DFT results

Crystal, Space group, Method, Result
Rb2NaIrH6, Fm-3m, r2SCAN shifted to the HSE06 gap, direct absorption onset at α = 10 μm⁻¹ 4.87 eV; coefficient of direct absorption for 589 nm light 0.00 per μm; theoretical maximum power conversion efficiency of a 0.5 μm thick solar cell from direct absorption 0.0 %
ordered Zr0.8Ti0.2In, P4/mmm, DFT-r2SCAN, 11 component of the elastic stiffness tensor in Voigt notation 174 GPa; 12 component of the elastic stiffness tensor in Voigt notation 49.8 GPa; 13 component of the elastic stiffness tensor in Voigt notation 74.2 GPa; 33 component of the elastic stiffness tensor in Voigt notation 144 GPa; 44 component of the elastic stiffness tensor in Voigt notation 80.5 GPa; 66 component of the elastic stiffness tensor in Voigt notation 32.6 GPa
Ni15NbSi4, P4/mmm, DFT-r2SCAN, C_abs/V of a small sphere in water (400–700 nm) 14 μm²/μm³; C_abs/V of a small sphere in water (700–1350 nm) 2.5 μm²/μm³
C14H14N6O, Cc, r2SCAN+rVV10, "m_h at 17° to [001] 7.3 m_0; hole effective mass m_h* at 17° from the (100) normal 9.7 m_0; b-axis hole mass m_h,b 10 m_0"
Cs2PCl6, Fm-3m, r2SCAN+rVV10 shifted to the HSE06 gap, coefficient of direct absorption for 589 nm light 0.00 per μm; theoretical maximum power conversion efficiency of a 0.5 μm thick solar cell from direct absorption 5.2 %
IrTiSc, Pnma, DFT-r2SCAN, ε_2^inter(0.5 eV) 55; ε_2^inter(0.75 eV) 28; ε_2^inter(1 eV) 23; ε_2^inter(1.25 eV) 22; ε_2^inter(1.5 eV) 21; ε_2^inter(2 eV) 17
InZn2Au2Ca, P-3m1, DFT-r2SCAN, modulus of rigidity 29.3 GPa; Young modulus 77.2 GPa; Poisson's ratio 0.32; density 9.39 g/cm³; bulk modulus of elasticity 60.8 GPa; A^U 0.81
PaNiCa2O6, C2/m, r2SCAN+U, "hole effective mass m_h* at 10° from the (100) normal 0.87 m_0; b-axis hole mass m_h,b 4.3 m_0; m_h at 10° to [001] 6.9 m_0"
InNi2Ba6, Immm, DFT-r2SCAN, formation energy from the elements -0.08 eV/atom
C12H13NO4, P-1, DFT-HSE06, calculated E_g 3.11 eV
GaNi7Si2, I4/mmm, DFT-r2SCAN, average Bader charge of Ni -0.24 e; average Bader charge of Ga 0.41 e; average Bader charge of Si 0.63 e
Rh2NdSi2, I4/mmm, DFT-r2SCAN, real part of the dielectric function at 633 nm -2.4; imaginary part of the dielectric function at 633 nm 16
Sb2(SO4)3, R-3, DFT-r2SCAN, ΔE(VB1–VB2) 0.01 eV
Li4CrGeO6, C2, r2SCAN+U, formation energy from the elements -2.21 eV/atom
Nb4Bi5AgO18, Cm, r2SCAN shifted to the HSE06 gap, n(0) 2.31; clamped-ion dielectric permittivity ε(∞) 5.35; 589 nm refractive index 2.39; optical anisotropy Δn in the long-wavelength limit 0.031; Δn at 589 nm 0.034; V-number 24
AgNa2SbCl6, R3, r2SCAN+rVV10, electron effective mass for density of states calculations 2.1 m_0; 300 K effective density of conduction-band states N_C 7.4e+19 cm^-3; energy distance from the lowest conduction band to the next 0.71 eV; effective hole mass 1.1 m_0; valence band DOS mass 2.4 m_0; hole effective density of states (Nv) at 300 K 9.5e+19 cm^-3